DFT results

## one N atom replacing one O atom in amorphous In-Zn oxide (In:Zn atomic ratio 5:1), at an O site originally bonded to In at 2.04 Å, In at 2.11 Å, In at 2.15 Å
HSE06 (relaxed in HSE06) results
remark: a learned potential made the glass; not checked against measurements, and a related check on crystals missed; one site in one model
reaction energy of filling the O vacancy (negative if favourable) (from ½N2, charge 0 when empty and -1 when filled, Fermi level at the conduction band minimum): 1.18 eV
reaction energy of filling the O vacancy (negative if favourable) (from ½N2, charge +2 when empty and -1 when filled, Fermi level at the conduction band minimum): 1.68 eV

## Zn at the Σ17 (530)[001] symmetric tilt grain boundary in bcc Mo, substituting for Mo, 3.46 solute atoms per nm²
DFT (r2SCAN) results
shortest Zn-Mo distance: 2.49 Å
Bader charge of the Zn solute: -0.38 e
expansion normal to the boundary, relative to the clean one: -0.10 Å

## the gas-phase dissociative electron attachment e⁻ + SnCl2(C2H4) → SnCl(C2H4)⁻ + Cl
CCSD(T)//ωB97X-D3(BJ) results
remark: not checked against measurements
thermochemical threshold energy at 0 K: 1.97 eV

## O-vacancy defect near the interface of an amorphous HfO₂ film on amorphous In₃GaZn₂O₈, 1.7 Å into the amorphous In3GaZn2O8 from interface 1, at a site bonded to 1 Ga + 2 In + 1 Zn, Fermi level at the VBM of amorphous In3GaZn2O8, against O2 molecules
HISS results
remark: one site in one model; not checked against measurements
formation energy (charge +1): 2.48 eV
formation energy (charge 0): 4.45 eV

## the reaction Al(MeCp)I* → Al(MeCp)* + I* on Al/Sc-terminated Al3Sc(111)
harmonic transition-state theory on r²SCAN+rVV10//rev-vdW-DF2 results
remark: the same calculation in rev-vdW-DF2 missed its lab check on barriers; an adsorbate has partly split
log10 of the forward rate constant in s⁻¹ (200 °C): 11.8
log10 of the forward rate constant in s⁻¹ (300 °C): 11.9
log10 of the forward rate constant in s⁻¹ (400 °C): 12.0

## bare amorphous Al₂O₃ surface, reaction HfCl4 → HfCl3* + Cl*, 1.11 nm² cell
r²SCAN+rVV10 results
remark: this method missed its lab check on barriers; one patch of a glass that a learned potential made
activation barrier (from the adsorbed state): 0.47 eV
transition-state energy (relative to the separated reactants): -2.61 eV

## initially clean NiSi(010) (Pnma setting, b the shortest axis) after adsorption of 10.6 H/nm², 1.13 nm² cell
r²SCAN+rVV10 results
remark: a rebuilt layer, which a real surface needn't reach; the starting surface has a lower form
work function: 4.82 eV
change in work function from the unmodified surface: 0.04 eV

## HCHO adsorbed on Rh(111)
rev-vdW-DF2 results
shortest bond from adsorbate C to surface Rh: 2.08 Å
shortest bond from adsorbate O to surface Rh: 2.14 Å
C-H bond length within the adsorbate: 1.10 Å
C-O bond length within the adsorbate: 1.39 Å

## α-Si3N4 (P31c), interstitial Pt
hybrid DFT (HSE06) results
remark: a lower state may be missing; a charge may not be stable; a further charge may be stable; the carriers may be the host's own; this method missed its lab check
lowest stable charge: -4 e

## substitutional S at the Cu site 1.0 Å below the Al-terminated θ-CuAl₂(001) surface, S relaxes off the site
r²SCAN+rVV10 on rescaled rev-vdW-DF2 geometries results
remark: the same calculation in rev-vdW-DF2 missed its lab check on pure metals
substitution energy (S taken from gaseous H2S minus H2, Cu returned to solid Cu): -1.01 eV

## Si₀.₅Ge₀.₅(100) 2×1 with a single H bonded to each dimer atom, etch step (*Ge)2(*GeH)SiH + H2O2(g) → (*Ge)2SiH(OH) + *GeH(OH) (H2O2 breaking the Si-Ge dimer bond), at a site where one Si atom starts bonded to H at 1.49, Ge at 2.38, Ge at 2.39, Ge at 2.44 Å, 1.22 nm² cell
rev-vdW-DF2//r²SCAN+rVV10 results
remark: not checked against measurements; one random arrangement of the alloy
reaction energy (from the separated reactants to the product): -4.38 eV

## O-vacancy defect near the interface of an amorphous Al₂O₃ film on amorphous In₃GaZn₂O₈, 0.6 Å into the amorphous In3GaZn2O8 from interface 2
DFT (r2SCAN) results
remark: one site in one model; one charge is only metastable; the glass itself may hold the carrier; a lower structure may be missing; the same calculation in HSE06 missed its lab check
transition level above valence band of amorphous In3GaZn2O8 (+2/+1): 1.79 eV
transition level above valence band of amorphous In3GaZn2O8 (+2/0): 1.60 eV

## gas-phase dissociative electron attachment e⁻ + TiCp(NMe2) → Ti(NMe2)⁻ + Cp
B2GP-PLYP-D3(BJ)//ωB97X-D3(BJ) results
remark: not checked against measurements
thermochemical threshold energy at 0 K: 3.77 eV

## dehydrated a-SiO₂ surface carrying free OH groups (1.4 per nm²) alongside strained, exposed Si atoms, surface Si atom (bonded to 4 O, and to N of the adsorbate; 1.4 Å below the adsorbate-free surface's top heavy atom) beside intact adsorbed SiMe3(NEt2), coverage 0.69 per nm²
PBEsol ΔSCF on r²SCAN+rVV10 geometries results
remark: its lab check passed, but had no case like this; one small patch, and a learned potential made the glass; the surface is metastable, as it has a lower form
core-level Si 2p3/2 binding energy (from the vacuum level of the adsorbate-free surface, calibrated to one measured line): 108.84 eV
core-level Si 2p3/2 binding-energy shift (relative to the substrate's own line): 0.27 eV

## product complex of the gas-phase reaction Ru(C2H5)Cp(CO)2 + Si(O)(OSiH3)3 → Ru(CH3CH)Cp(CO)2 + Si(OH)(OSiH3)3, doublet; second reactant: a molecular model of a non-bridging oxygen, which is an Si-O radical; surface modeled: silica
ωB97X-D3(BJ) results
entropy at 298 K and 1 bar relative to the separated reactants: -211.9 J/(mol K)
total Hirshfeld charge on the first reactant's atoms: 0.28 e
net spin population on the first reactant's atoms: 0.95

## MgCp2 adsorbed on TiN(111), with a full layer of NH in the places of the next N, coverage 1.08 per nm², intact
r²SCAN+rVV10 results
remark: an idealized termination
deformation energy of the surface: 0.02 eV
deformation energy of the adsorbate: 0.01 eV
interaction energy of the deformed adsorbate and surface: -0.60 eV
nonlocal dispersion term of the adsorption energy: -0.45 eV